Computed values

- CdSnP2 (P-4m2): r²SCAN reciprocal of the direction-averaged inverse hole effective mass 0.106 mₑ, median of the energy distribution of optical transitions 3.924 eV
- Na$_{4}$LiI$_{5}$ (R-3m), +2% isotropic strain within the (11-20) plane: GGA-PBEsol reciprocal of the direction-averaged inverse hole effective mass 0.800 mₑ, strain energy per atom 2.365 meV/atom, average in-plane normal stress (+ tensile, − compressive) 0.603 GPa
- Cs$_{4}$TaSb$_{3}$N$_{8}$ (P-4): LAK reciprocal of the direction-averaged inverse hole effective mass 1.258 mₑ
- CdZn$_{3}$S$_{2}$Se$_{2}$ (Cmm2), lattice fixed to that of PbZn$_{3}$S$_{2}$Se$_{2}$: GGA-PBEsol reciprocal of the direction-averaged inverse hole effective mass 0.288 mₑ, G$_{Hill}$ 22.76 GPa, E$_{Hill}$ 58.47 GPa, ν$_{VRH}$ 0.284, longitudinal sound speed in the polycrystalline material 3.985 km s⁻¹
- carbon (C) (C2/m): r²SCAN reciprocal of the direction-averaged inverse hole effective mass 0.496 mₑ [lab value: C (diamond, Fd-3m): hole mass 0.75 m_e (300 K, density-of-states)]
- BaCaHf$_{2}$O$_{6}$ (Fm-3m): MS1 (remark: doubtful) reciprocal of the direction-averaged inverse hole effective mass 1.281 mₑ
- boron nitride (BN) (P-6m2): HLE16 (remark: doubtful) reciprocal of the direction-averaged inverse hole effective mass 1.177 mₑ
- strontium pyrovanadate (Sr$_{2}$V$_{2}$O$_{7}$) (Cmcm), lattice fixed to that of Sr$_{2}$Ta$_{2}$O$_{7}$: GGA-PBEsol (remark: doubtful) reciprocal of the direction-averaged inverse hole effective mass 3.013 mₑ
- KTlO (C2/m), [100] axis strained uniaxially by +0.8%: GLLB-SC reciprocal of the direction-averaged inverse hole effective mass 1.814 mₑ
- TiMnO$_{4}$ (P2$_{1}$/c), +2% isotropic strain within the (001) plane: GGA-PBEsol (remark: doubtful) reciprocal of the direction-averaged inverse hole effective mass 1.871 mₑ
- Ba$_{2}$CdF$_{6}$ (I4/mmm): r²SCAN (remark: doubtful) reciprocal of the direction-averaged inverse hole effective mass 4.103 mₑ
- Pb$_{4}$GaTaO$_{8}$ (Cmmm), lattice fixed to that of Ba$_{4}$GaTaO$_{8}$: r²SCAN (remark: doubtful) reciprocal of the direction-averaged inverse hole effective mass 0.573 mₑ